Simulation summary

Task: estimate the phonons alone in r2SCAN, at 300 K result for Nb6Mo5Ru [Immm].
Answer: electron mean free path λ at 300 K (r2SCAN, with any SOC correction) 12.3 nm and intrinsic (phonon-limited) resistivity ρ at 300 K 7.53 uOhm cm